| Formula | Symmetry | Case | Theory | Remark | Result |
|---|---|---|---|---|---|
| Fe8MnHf3(10-12) | P3m1 | - | r2SCAN | - | surface energy 2.55 J m-2 |
| BTe | P63/mmc | - | optB86b-vdW | - | net magnetic moment μ 0.00 μB/atom |
| SnAu6Ca2 | P-3m1 | - | r2SCAN | - | calculated density 11.78 g/cm³; energy relative to competing phases 6 meV atom⁻¹; cohesive energy 3.68 eV atom⁻¹; Fermi-level density of states 0.30 per eV per atom |
| Ra3YB3O9 | R-3 | - | r2SCAN | - | volume 15.3 Å^3/atom |
| Hf5Sn3 | P63/mcm | (10-10) surface | r2SCAN | on (10−10), next to Hf | CH4 dissociation barrier starting from the gas-phase molecule at the r2SCAN level 0.341 eV; dissociation barrier of adsorbed CH4 (r2SCAN) 0.46 eV; energy of the CH4 dissociation transition state with the r2SCAN functional 0.34 eV |
| ZnIr3La6(20-1) | P21/m | - | r2SCAN | - | WF 2.82 eV |
| wurtzite-stannite ZnAg2GeS4(110) | - | - | r2SCAN+rVV10 | - | ionization potential (IP) 5.73 eV |
| MnCs3Cl6 | I4/mmm | - | r2SCAN+U+rVV10 | - | maximum on-site magnetic moment 3.74 μB; μ0M 0.00 T; energy advantage of parallel spin alignment over the best alternative arrangement -5 meV per magnetic atom |